- Ni2Si (Pnma), unsupported Ø 0.81 nm nanowire with [100] axial orientation, made, 24-atom Ni16Si8 repeat unit: PBEsol on rescaled r2SCAN geometries (remark: partly reconstructed from the ideal cut) N(EF) 0.475 states/(eV atom)
- OsAl (Pm-3m), free-standing 2.33 nm thick (110) film, 11 atomic layers: RPBE on rescaled r2SCAN geometries N(EF) 0.800 states/(eV atom)
- W2N (I41/amd), free-standing 0.8 nm diameter [100] nanowire, 18 atoms per repeat, as W12N6: r²SCAN (remark: partly reconstructed from the ideal cut) N(EF) 0.696 states/(eV atom)
- TaSi2 (P6222), isolated 0.22 nm thick (0001) slab, 1 monolayer: r²SCAN (remark: the relaxation wasn't fully converged; magnetic here, unlike the bulk, perhaps spuriously; the density wasn't fully converged) N(EF) 1.17 states/(eV atom)
- NbSi2 (P6222), free-standing 0.48 nm diameter [0001] nanowire, 8 atoms per repeat, as Nb3Si5: RPBE on rescaled r2SCAN geometries (remark: partly reconstructed from the ideal cut) N(EF) 0.319 states/(eV atom)
- CoAl (Pm-3m), unsupported Ø 1.74 nm nanowire with [110] axial orientation, made, 84-atom Al42Co42 repeat unit: RPBE on rescaled PBEsol geometries N(EF) 0.519 states/(eV atom)
- Ta36Si24C40 (amorphous), liquid-quenched: LDA on PBEsol geometries (remark: some light atoms bonded to each other; a learned potential made the glass) electronic density of states at the Fermi energy 0.33 states/(eV atom)
- Os2Al3 (I4/mmm), unsupported Ø 0.63 nm nanowire with [100] axial orientation, made, 7-atom Al4Os3 repeat unit: PBEsol on rescaled r2SCAN geometries (remark: functionals differ widely on its moments) N(EF) 1.08 states/(eV atom)
- NiAl (Pm-3m), Ti randomly substituted for Al, c = 11.8/100 per lattice site, or 24% relative to Al sites only: r2SCAN on PBEsol geometries N(EF) 0.46 states/(eV atom)
- Ni72Al18N10 (amorphous), melt-quenched, collinear ferromagnetic initialisation: LDA on PBEsol geometries (remark: a learned potential made the glass) electronic density of states at the Fermi energy 0.78 states/(eV atom)
- Ti36Si24C40 (amorphous), liquid-quenched: LDA on PBEsol geometries (remark: some light atoms bonded to each other; not fully relaxed; a learned potential made the glass) electronic density of states at the Fermi energy 0.41 states/(eV atom)
- Cu2Al3 (P-3m1), unsupported Ø 0.99 nm nanowire with [10-10] axial orientation, made, 38-atom Al22Cu16 repeat unit: RPBE on rescaled r2SCAN geometries (remark: run without spin, though it may be magnetic) N(EF) 0.713 states/(eV atom)
- Al2Sc (Fd-3m), isolated 0.36 nm thick (110) slab, 3 atomic layers, symmetric Al termination: PBEsol on rescaled r2SCAN geometries N(EF) 1.08 states/(eV atom)
- TiSi2 (Fddd), randomly placed Sb atoms on Si sites, 11.9 per 100 lattice sites, or 18% of the Si sites: r2SCAN on PBEsol geometries N(EF) 0.21 states/(eV atom)
- ZrN (Fm-3m), isolated 2.29 nm thick (100) slab, thickness of 10 atomic planes: PBEsol + non-self-consistent spin-orbit coupling on rescaled r2SCAN geometries N(EF) 0.332 states/(eV atom)
- AuAl2 (Fm-3m), unsupported Ø 0.77 nm nanowire with [110] axial orientation, made, 11-atom Al7Au4 repeat unit: PBEsol + non-self-consistent spin-orbit coupling on rescaled r2SCAN geometries N(EF) 0.590 states/(eV atom)